First-principles data

SevenNet-l3i5 (machine-learned potential) predicts that a neutral nickel vacancy (V_Ni) in Y2NiGe3 (P6/mmm, hexagonal) (24-site supercell, all Δμ = 0 relative to the elemental phases) has a formation enthalpy of 0.55 eV.

PET-OMAD-S (machine-learned potential) predicts that a neutral C interstitial in Pt2Cu3 (C2/m) (30-atom cell, Cu-rich) has a formation enthalpy of 1.90 eV.

HSE06 hybrid DFT predicts that a film with its surfaces parallel to the (11-20) planes of YbZnSn (roughly 9 Å in thickness, outermost Sn sites occupied by Pb) has a DOS within ~0.2 eV of E_F of 0.238 states/eV per atom.

r2SCAN+rVV10 gives a (100)-oriented surface of PbClI (P4/nmm, tetragonal) (7.1 Å thick) a theoretical band gap of 2.69 eV.

DFT (PBEsol) gives Ta2WGe3Si3 (C2, monoclinic) a DOS within ~0.2 eV of E_F of 0.281 states/eV per atom, a Hill-averaged shear modulus G_H of 137.2 GPa, an E_Hill of 331.7 GPa, an isotropic Poisson ratio (VRH) of 0.209, a v_L (polycrystal) of 5.925 km/s and a polycrystalline transverse sound velocity of 3.594 km/s.

DFT (PBEsol) predicts that a (010)-oriented surface of SrPt2SnAs (P21/m, monoclinic) (4.5 Å thick) has a surface energy σ of 0.76 J/m².

HISS gives Ir2Rh (Immm, orthorhombic) a theoretical band gap of 0.00 eV.

r2SCAN meta-GGA gives Cu2ZnGa2S5 (Cm) an average bond length from S to its 4 closest atoms of 2.303 Å.

r2SCAN+D4 predicts that a (311)-oriented surface of CaF2 (Fm-3m, cubic) (9.8 Å thick) has an IP of 7.78 eV. As measured, CaF2 (Fm-3m) has an ionisation energy of 11.96 eV (printed as work function, Fermi energy plus half the gap).

r2SCAN meta-GGA predicts that a (100)-oriented surface of YNi2Al2 (I4/mmm, tetragonal) (8.1 Å thick) has a DOS within ~0.2 eV of E_F of 0.674 states/eV per atom.

r2SCAN meta-GGA predicts that a (100)-oriented surface of MgMnGe (P4/nmm, tetragonal) (9.6 Å thick) has a magnetization M of 1.07 Bohr magnetons per atom.

HSE06 hybrid DFT gives Cd12Hg4PS15 (Imm2) (remark: doubtful) a maximum atom-resolved spin moment of 0.379 μ_B.

r2SCAN+rVV10 predicts that V2GaC (P63/mmc) has a DOS within ~0.4 eV of E_F of 0.563 states/eV per atom.

r2SCAN meta-GGA gives a (001)-oriented surface of Mg2Ir3Zn6 (C2/m, monoclinic) (9.5 Å thick) a mean distance to the closest neighbouring atom of 2.511 Å, an extent of the slab's atomic coordinates along the surface normal of 9.211 Å and a minimum distance between any two atoms of 2.452 Å.

PBEsol+DMFT predicts that Ti3Cr2N5 (Immm) has a theoretical band gap of 0.00 eV.

r2SCAN+rVV10 gives a neutral S-on-Te antisite (next to 2 Ge and 1 Sn) in Sn2Ge2STe3 (Pm) (32-atom cell) an average outward displacement of the defect's nearest neighbors of -0.210 Å and a largest displacement magnitude among host-lattice atoms of 0.235 Å.